Task: estimate the transition-state theory on r2SCAN+rVV10 result for (cyclopentadienyl)tris(dimethylamido)hafnium adsorbed on a full inhibitor layer of acetic acid (bound by AcOH → C2H3O2* + ½ H2; 7.6 per nm²) on bare Ru(0001) (1.57 nm² cell, gas at 10 Pa) (remark: not checked against measurements; with estimated vibrations).
Answer: base-10 logarithm of the equilibrium fractional coverage of the intact adsorbate at 250 °C, without reactions -10.4

Q: What does transition-state theory on r2SCAN+rVV10 give for MoCl5 adsorbed on a full inhibitor layer of benzaldehyde (bound by benzaldehyde → C7H5O* + ½ H2; 2.0 per nm²), less one molecule per cell, on bare W(110) slab (1.48 nm² surface unit cell, gas-phase pressure of 10 Pa) (remark: not checked against measurements; with estimated vibrations)?
A: The base-10 logarithm of the equilibrium fractional coverage of the intact adsorbate at 400 °C, without reactions is 0.0.

Q: What does transition-state theory on ωB97M-V//r2SCAN+rVV10 give for MoO2Br2 adsorbed on SiOCH model surface of methylated a-SiO2 (2.8 Si-CH3/nm², 1.4 OH/nm²) (1.45 nm² surface unit cell, gas-phase pressure of 10 Pa) (remark: not checked against measurements; one patch of a glass that a learned potential made; the slab may have a lower form)?
A: The base-10 logarithm of the equilibrium fractional coverage of the intact adsorbate at 250 °C, without reactions is -7.4.

Q: What does transition-state theory on HSE06-D3(BJ)//r2SCAN+rVV10 give for HfCl4 adsorbed on a full inhibitor layer of 3-hexyne (bound by hexyne + H* → C6H11*; 2.5 per nm²) on amorphous HfO2 with 6.7×10¹⁴ OH/cm² (1.19 nm² surface unit cell, gas-phase pressure of 10 Pa) (remark: not checked against measurements; one patch of a glass that a learned potential made; with estimated vibrations)?
A: The base-10 logarithm of the equilibrium fractional coverage of the intact adsorbate at 250 °C, without reactions is 0.0.

Task: estimate the transition-state theory on optB88-vdW//r2SCAN+rVV10 result for MoCl5 adsorbed on a full inhibitor layer of butanethiol (bound by BuSH + OH* → C4H9S* + H2O; 3.0 per nm²) on hydroxylated monoclinic ZrO2(-111) facet bearing 4.5 bridging OH groups per square nanometer (1.33 nm² surface unit cell, gas-phase pressure of 10 Pa) (remark: not checked against measurements; with estimated vibrations).
Answer: base-10 logarithm of the equilibrium fractional coverage of the intact adsorbate at 400 °C, without reactions 0.0

Q: What does transition-state theory on optB88-vdW//r2SCAN+rVV10 give for bis(diethylamino)silane adsorbed on a full inhibitor layer of (dimethylamino)trimethylsilane (bound by SiMe3(NMe2) → SiC5H14N* + ½ H2; 2.0 per nm²), less one molecule per cell, on bare Mo(110) slab (1.54 nm² surface unit cell, gas-phase pressure of 10 Pa) (remark: not checked against measurements; with estimated vibrations)?
A: The base-10 logarithm of the equilibrium fractional coverage of the intact adsorbate at 250 °C, without reactions is 0.0.

Task: estimate the transition-state theory on optB88-vdW//r2SCAN+rVV10 result for tetrakis(dimethylamido)hafnium adsorbed on a full inhibitor layer of ethanol (bound by EtOH → C2H5O* + ½ H2; 4.7 per nm²), less one molecule per cell, on bare Cu(111) slab (1.48 nm² surface unit cell, gas-phase pressure of 10 Pa) (remark: not checked against measurements; the inhibitors move aside, over an unknown barrier; with estimated vibrations).
Answer: base-10 logarithm of the equilibrium fractional coverage of the intact adsorbate at 250 °C, without reactions -9.7

Task: estimate the transition-state theory on rev-vdW-DF2//r2SCAN+rVV10 result for WCl5 adsorbed on a full inhibitor layer of (dimethylamino)trimethylsilane (bound by SiMe3(NMe2) + H* → SiC3H9* + C2H7N; 2.7 per nm²) on amorphous Al2O3 with 7.2×10¹⁴ OH/cm² (1.11 nm² surface unit cell, gas-phase pressure of 10 Pa) (remark: not checked against measurements; one patch of a glass that a learned potential made; the slab has a lower form; with estimated vibrations).
Answer: base-10 logarithm of the equilibrium fractional coverage of the intact adsorbate at 400 °C, without reactions -9.5

Task: estimate the transition-state theory on rev-vdW-DF2//r2SCAN+rVV10 result for thiophene adsorbed on amorphous Si3N4 with 4.3 NH2 and 4.3 NH per nm² (1.16 nm² cell, gas at 10 Pa) (remark: not checked against measurements; one patch of a glass that a learned potential made; the slab has a lower form).
Answer: base-10 logarithm of the equilibrium fractional coverage of the intact adsorbate at 250 °C, without reactions -7.6

Task: estimate the transition-state theory on r2SCAN+rVV10 result for aniline adsorbed on Si0.5Ge0.5(100), with OH on each dimer's Si and H on its Ge, on alternate sides of the row (1.22 nm² surface unit cell, gas-phase pressure of 10 Pa) (remark: not checked against measurements; one random arrangement of the alloy).
Answer: base-10 logarithm of the equilibrium fractional coverage of the intact adsorbate at 250 °C, without reactions -6.9

Q: What does transition-state theory on r2SCAN+rVV10 give for WF6 adsorbed on a full inhibitor layer of bis(dimethylamino)dimethylsilane (bound by SiMe2(NMe2)2 → SiC4H12N* + C2H6N*; 1.1 per nm²), less one molecule per cell, on bare TiN(100) (1.78 nm² cell, gas at 10 Pa) (remark: not checked against measurements; its electronic state is in doubt; with estimated vibrations)?
A: The base-10 logarithm of the equilibrium fractional coverage of the intact adsorbate at 400 °C, without reactions is 0.0.

Q: What does transition-state theory on optB88-vdW//r2SCAN+rVV10 give for trimethoxy(propyl)silane adsorbed on bare Pt(111) (1.07 nm² cell, gas at 10 Pa) (remark: not checked against measurements; its electronic state is in doubt)?
A: The base-10 logarithm of the equilibrium fractional coverage of the intact adsorbate at 250 °C, without reactions is -3.8.

Q: What does transition-state theory on optB88-vdW//r2SCAN+rVV10 give for Mo(C6H6)2 adsorbed on bare Co(0001) slab (0.84 nm² surface unit cell, gas-phase pressure of 10 Pa) (remark: not checked against measurements; a structure isn't fully relaxed; crowded by its periodic images; the adsorbed molecule has a nearly broken bond)?
A: The base-10 logarithm of the equilibrium fractional coverage of the intact adsorbate at 250 °C, without reactions is 0.0.